According to r2SCAN+rVV10, the reaction PH3(g) → PH2* + H* (dissociative adsorption; PH2 goes to the Ga adatom and H to the N rest atom) at an adatom and the nearest rest atom (bare Ga and bare N) on clean GaN(000-1) surface with gallium adatoms in a (2×2) arrangement (periodic surface cell, 1.05 nm²) has a P-Ga bond length of the newly formed bond in the product of 2.30 Å and a H-N bond length of the newly formed bond in the product of 1.02 Å.